* amorphous InGaZnO4 (cooled at 270 K/ps), In atom (neighbours O at 2.03, 2.11, 2.14, 2.20 and 2.22 Å; nearest metal In at 3.19 Å; 4.32 Å from the defect) at an O vacancy holding one H (charge 0; as H on metal; the missing O was bonded to 1 In, 1 Ga and 1 Zn; nearest metals Zn at 1.7 Å, In at 2.1 Å, Ga at 2.5 Å, Zn at 3.2 Å and Zn at 3.5 Å): r²SCAN (remark: not checked against measurements; a learned potential made the glass; this method's Ga and In couplings were 30 to 70% too small in two measured radicals; the isotropic part lacks core polarization; this form is never the stable one in HSE06) A_iso(¹¹⁵In) 65.2 MHz, smallest-magnitude eigenvalue of the In-115 hyperfine matrix 63.5 MHz, ¹¹⁵In hyperfine interaction along the principal axis of second-strongest coupling 63.8 MHz, ¹¹⁵In hyperfine interaction along the principal axis of strongest coupling 68.4 MHz